Cs3SnPb2I9 (P-3m1) was studied in DFT-r2SCAN (remark: doubtful: the cell and its end members may not have kept one structure), where its energy of mixing from CsSnI3 and CsPbI3 in the Pm-3m structure equals 1.060 meV/atom.